{"formula": "SnGe2N4", "sg": "P21/m", "xc": "r2SCAN meta-GGA", "E_mix (ref. Ge3N4 and Sn3N4, both P63/m) [meV atom⁻¹]": 38.41}